Computed values

At the r²SCAN level, intermetallic RbAu$_{2}$Ga in Pmna shows a crystallographic density D$_{x}$ of 8.78 g cm⁻³, an energy above the convex hull of competing phases of 53 meV atom⁻¹, a cohesive energy of the solid of 2.93 eV/atom and a D(E$_{F}$) of 0.24 per eV per atom. At the r2SCAN+U level, HfV$_{3}$O$_{6}$ (hafnium vanadium oxide) in P1 shows a crystallographic density D$_{x}$ of 6.52 g cm⁻³ and an energy above the convex hull of competing phases of 33 meV atom⁻¹. According to r2SCAN+rVV10, Ge$_{5}$P$_{12}$Se$_{5}$ in Pm has a crystallographic density D$_{x}$ of 3.83 g cm⁻³, an energy above the convex hull of competing phases of 40 meV atom⁻¹ and a cohesive energy of the solid of 3.55 eV/atom. As measured, NaLi2PO4 (nalipoite, Pnma) has a density of 2.58 g/cm³ (single crystal). At the r²SCAN level, NaLi$_{2}$PO$_{4}$ in Pmn2$_{1}$ shows a crystallographic density D$_{x}$ of 2.62 g cm⁻³, an energy above the convex hull of competing phases of -8 meV atom⁻¹ and a cohesive energy of the solid of 4.90 eV/atom. At the r²SCAN level, LaSnF in P4/nmm shows a crystallographic density D$_{x}$ of 6.08 g cm⁻³, an energy above the convex hull of competing phases of 290 meV atom⁻¹, a cohesive energy of the solid of 4.85 eV/atom and a D(E$_{F}$) of 0.60 per eV per atom. According to r2SCAN+rVV10, ZnCoS$_{2}$ (zinc cobalt sulfide) in I-42d has a crystallographic density D$_{x}$ of 4.21 g cm⁻³, an energy above the convex hull of competing phases of 17 meV atom⁻¹ and a cohesive energy of the solid of 3.92 eV/atom. At the r²SCAN level, intermetallic CuAg$_{2}$Zn$_{3}$ in P-62m shows a crystallographic density D$_{x}$ of 9.02 g cm⁻³, an energy above the convex hull of competing phases of 50 meV atom⁻¹, a cohesive energy of the solid of 2.36 eV/atom and a D(E$_{F}$) of 0.18 per eV per atom. According to r²SCAN, SrZn2Al2Ge2 in R-3m has a crystallographic density D$_{x}$ of 4.92 g cm⁻³, an energy above the convex hull of competing phases of 223 meV atom⁻¹, a cohesive energy of the solid of 2.95 eV/atom and a D(E$_{F}$) of 0.27 per eV per atom. According to r²SCAN, Sn$_{2}$As$_{5}$ (tin arsenide) in P-1 has a crystallographic density D$_{x}$ of 5.85 g cm⁻³, an energy above the convex hull of competing phases of 48 meV atom⁻¹, a cohesive energy of the solid of 2.98 eV/atom and a D(E$_{F}$) of 0.26 per eV per atom. According to r²SCAN, Nb$_{2}$CH in R-3m has a crystallographic density D$_{x}$ of 7.67 g cm⁻³, an energy above the convex hull of competing phases of 29 meV atom⁻¹, a cohesive energy of the solid of 6.24 eV/atom and a D(E$_{F}$) of 0.38 per eV per atom. According to r2SCAN+rVV10, Mg$_{4}$CuAg$_{3}$Sb$_{4}$ (magnesium copper silver antimonide) in I-4c2 has a crystallographic density D$_{x}$ of 6.27 g cm⁻³, an energy above the convex hull of competing phases of 36 meV atom⁻¹ and a cohesive energy of the solid of 2.93 eV/atom. According to LDA, ErMgHg2 in Fm-3m has a crystallographic density D$_{x}$ of 11.84 g cm⁻³ and a D(E$_{F}$) of 0.31 per eV per atom.